First-principles data

With r2SCAN, we obtain for Ba2HfVS6 (space group Fm-3m) an interband ε2 (3 eV) of 7.7 and an interband ε2 (5 eV) of 4.5.